Computed values

Crystal & Space group & Case & Method & Result \\
\hline
Y5N & R-3m & -2.25% uniaxial strain along [1-100] & r2SCAN & N(E) within ~0.2 eV of EF 0.998 states/eV per atom; elastic strain energy 3.890 meV per atom; uniaxial stress σ (positive in tension) -2.032 GPa \\
monoclinic Pt1 S4 Se2 Ta2 & C2/m & uniaxial strain ∥ [010]: -1.2% & r2SCAN+D3(BJ) & N(E) within ~0.2 eV of EF 0.142 states/eV per atom; elastic strain energy 1.703 meV per atom; uniaxial stress σ (positive in tension) -2.155 GPa \\
orthorhombic ordered PbSi0.25Ge0.75 & Pmm2 & - & PBEsol & N(E) within ~0.2 eV of EF 0.466 states/eV per atom \\
hexagonal ordered TiP0.5Sb0.5 & P6_3/mmc & uniaxial strain ∥ [11-20]: +1% & LAK & N(E) within ~0.2 eV of EF 0.364 states/eV per atom; elastic strain energy 0.930 meV per atom; uniaxial stress σ (positive in tension) 1.500 GPa \\